DFT results

When La2AuGe (Amm2) is calculated with HSE06, the density of states N(E) averaged over approximately EF ± 0.2 eV is 0.631 states/eV per atom, the average Fermi velocity is 3.141 10⁵ m/s, the VRH shear modulus G is 29.78 GPa, the Hill-averaged Young's modulus is 77.46 GPa, the Hill-averaged Poisson ratio is 0.301 and the vL (polycrystal) is 3.580 km s⁻¹.